First-principles data

LAK predicts that LaYScTl9 [P3m1] (remark: doubtful: it includes the strain energy of another functional's geometry) has a mixing enthalpy with respect to P-3m1 La2ScTl9 and P-3m1 Y2ScTl9 of -0.338 meV per atom.